Calculated properties

Ca3SO5 [Imm2, orthorhombic]; DFT-HSE06 (remark: doubtful: the cell and its end members may not have kept one structure); alloy formation enthalpy from the Immm parent compounds CaO2 and CaS2: -14.92 meV per atom